Zr5N2 (C2/c), interstitial C
functional: r2SCAN
interstitial carbon binding energy: 1.56 eV
ΔV on adding one C atom: 1.9 Å³
change in total cell magnetisation on addition of one carbon atom: 0.00 μB